Simulation summary

Crystal; Symmetry; Theory; Field gradient Vzz (Ni) [×10²¹ V/m²]; Field gradient's asymmetry (Ni); Quadrupole coupling size (Ni) [MHz]; Highest NQR line (Ni) [MHz]
monoclinic Ge5La5Ni2; C2/m, #12; r²SCAN; 2.98; 0.06; 11.7; 5.84